Cl2Nb3S16Te6W9 [P3], near configuration
functional: rVV10
remark: doubtful: the cells may differ in a second way, such as a distortion that only some of them made, so their differences needn't come from the stated change
E(pair) − E(isolated defects): 0.612 eV

Pb4Cd3S5Te2 [P1], neutral S vacancy (site 4 of 5), 28-atom cell, from the pure elements
functional: MACE-MPA-0 (machine-learned potential)
defect formation enthalpy ΔHf: 1.83 eV

LiNi2P2 [I4/mmm], Al replacing Li (Al_Li), 1 out of 5
functional: DFT (r2SCAN)
electronic DOS in a window of about ±0.4 eV centered on the Fermi energy: 0.453 states/eV per atom

Cs4Rb4SeTe3 [I4mm]
functional: SevenNet-0 (machine-learned potential)
isotropic shear modulus μ (Hill approximation): 4.39 GPa
VRH Young's modulus: 11.58 GPa
largest normal-mode wavenumber at the simulation cell's Brillouin-zone center: 72.62 1/cm
ΔE_mix vs. P4/nmm CsRbTe and P4/nmm CsRbSe: 5.278 meV/atom
Hill-averaged Poisson ratio: 0.318
polycrystalline P-wave velocity: 2.200 km/s

AlAu2InPd2Ti2 [P-4m2], neutral Al vacancy defect (Vac_Al), 32 atoms per supercell
functional: r²SCAN+SOC
remark: doubtful: the average over energy may be far from the value at the Fermi level itself, and can even change the other way
electronic DOS in a window of about ±0.4 eV centered on the Fermi energy: 0.589 states/eV per atom

Mg2NiSi [P63/mmc], (11-20) surface, 10.2 Å film
functional: DFT-PBEsol
work function: 4.09 eV

AsTe2 [P21], neutral As vacancy defect (Vac_As) (site 1 of 2), 36-atom simulation cell, As-rich chemical potentials
functional: PBEsol+D3
remark: doubtful: it includes the strain energy of another functional's geometry
defect formation enthalpy ΔHf: 1.19 eV

3R-CuLaO2, Rh replacing Cu (Rh_Cu), 1 out of 8
functional: BLYP
net spin magnetic moment per cell: 2 μB
maximum site-projected spin moment: 1.460 μB

HfMoN3Zr [P-6m2], Nb replacing Zr (Nb_Zr) (site 1 of 2), 1 out of 8
functional: hybrid DFT (HSE06)
electronic DOS in a window of about ±0.4 eV centered on the Fermi energy: 0.390 states/eV per atom

N2SbU2 [P-3m1], Se replacing Sb (Se_Sb), 1 out of 6
functional: DFT (r2SCAN)
energy of substitution: -1.85 eV

Lu2GeSiO7 [Cm], neutral O vacancy (site 3 of 5), 33-atom cell
functional: RS-DDH
computed largest gap near EF: 6.578 eV
computed HOMO-LUMO energy gap ΔEHL: 6.578 eV

Ca3Mg3Pd5AuGa6 [C2/m], close pair
functional: DFT (r2SCAN)
electronic DOS in a window of about ±0.4 eV centered on the Fermi energy: 0.381 states/eV per atom

CrRh2 [Cmcm], (010)-oriented surface, thickness t = 13.7 Å
functional: hybrid DFT (HSE06)
remark: doubtful: it includes the strain energy of another functional's geometry
surface formation energy: 3.07 J/m2

As2BiLa4Te [P2/m]
functional: DFT (r2SCAN)
electronic DOS in a window of about ±0.4 eV centered on the Fermi energy: 0.327 states/eV per atom

modified spinel O4SiZn2, Mn replacing Si (Mn_Si), 1 out of 4
functional: AM05
remark: doubtful: it includes the strain energy of another functional's geometry
energy of substitution: 4.08 eV

hexagonal close-packed Sn, (11-20)-oriented surface, thickness t = 11.8 Å
functional: DFT-PBEsol
surface formation energy: 0.49 J/m2
experiment: Sn (I41/amd): mean surface energy = 0.685 J/m² (solid-vapour, at the melting point)

Ag5MgPd6 [Cmmm], (010)-oriented surface, thickness t = 6.0 Å
functional: DFT (r2SCAN)
remark: doubtful
electronic DOS in a window of about ±0.2 eV centered on the Fermi energy: 0.542 states/eV per atom

BaPd5 [P6/mmm]
functional: DFT (r2SCAN)
lattice parameter a: 5.546 Å
c: 4.363 Å
experiment: a = 5.54, c = 4.33 Å (CaCu5 type, X-ray powder diffraction)

Mg2S4TeZn3 [Cm], neutral Cu interstitial (Cu_i), 30-atom supercell, elemental reference states
functional: DFT-PBEsol
defect formation enthalpy ΔHf: 1.63 eV

AlAs3Ga2In3Sb3 [P31m]
functional: GAM
polycrystalline P-wave velocity: 3.901 km/s
transverse acoustic velocity vT in polycrystalline form: 2.302 km/s
Debye temperature ΘD from the average sound velocity: 241.3 K

Zr6Ga2Al, (10-10) film, about 13 Å thick (on the ordered crystal's own axes), with Zn for the outermost Ga
functional: DFT (r2SCAN)
work function: 3.63 eV

potassium calcium hafnium selenide (K2CaHfSe4) [P2/m], substitutional rubidium impurity at the potassium site (site 2 of 2), 1 of 8 replaced
functional: DD-PBE0
computed largest gap near EF: 1.899 eV
computed HOMO-LUMO energy gap ΔEHL: 1.899 eV

GaLa4Sb [C2/c], neutral Ga vacancy defect (Vac_Ga), 24-atom supercell, elemental reference states
functional: hybrid DFT (HSE06)
remark: doubtful: it includes the strain energy of another functional's geometry
defect formation enthalpy ΔHf: 2.38 eV

Pt2W [Cmcm], (001)-oriented surface, thickness t = 4.5 Å
functional: DFT-PBEsol
electronic DOS in a window of about ±0.2 eV centered on the Fermi energy: 0.853 states/eV per atom

AuKSe [Cmcm], (100)-oriented surface, thickness t = 9.7 Å
functional: TPSS
computed bandgap: 1.87 eV

AgF4Pd, thin film exposing the (100) face, approximately 11 Å in thickness, {110}-oriented in the parent tetragonal frame, bromine in place of the outermost fluorine
functional: PBEsol+DMFT
largest long-lived d-shell local moment in the paramagnetic state: 1.591 μB
maximum instantaneous local moment of a d shell: 1.723 μB

Ni2SbSn [Pbcm], (100)-oriented surface, thickness t = 7.9 Å
functional: DFT-PBEsol
work function: 4.63 eV

MoTaW4 [P-3m1], neutral antisite W on the Ta sublattice (W_Ta), 36-atom supercell, elemental reference states
functional: DFT (r2SCAN)
defect formation enthalpy ΔHf: 0.41 eV

As2Ga7InP6 [Cm]
functional: PET-OMat-S (machine-learned potential)
enthalpy of formation: -0.36 eV atom⁻¹

AgAuMgY, thin film exposing the (110) face, ~7 Å thick
functional: DFT-PBEsol
work function: 3.50 eV

BaCaIrZn6 [P3m1]
functional: r²SCAN+SOC
electronic DOS in a window of about ±0.4 eV centered on the Fermi energy: 0.429 states/eV per atom

AlCrN2Ti4 [P-6m2], neutral antisite Cr on the Al sublattice (Cr_Al), 32 atoms per supercell
functional: DFT-PBEsol
mean outward relaxation of the nearest neighbours around the defect: -0.001 Å
largest host-atom relaxation distance: 0.009 Å